Calculated properties

| Crystal | Space group | Method | Remark | SrSc2O4–SrIn2O4 mixing energy (Cmcm endmembers as reference) [meV atom⁻¹] |
|---|---|---|---|---|
| Sr2ScIn3O8 | Cm | r²SCANh | doubtful: it includes the strain energy of another functional's geometry | 7.932 |